First-principles data

MoRe2O9 [P4/mmm]
functional: DFT-LDA
V/N: 13.2 Å³/atom